PW6B95-D3(BJ)//ωB97X-D3(BJ) gives gaseous Ni(SiHCl2)(acac) (acac: acetylacetonate) (remark: a ground state's spin is unsure) a singlet–triplet splitting E(T) − E(S) of 7.6 kJ/mol.
PBE0-D3(BJ)//ωB97X-D3(BJ) gives gaseous NbH(CO)4 a singlet–triplet splitting E(T) − E(S) of 46.3 kJ/mol.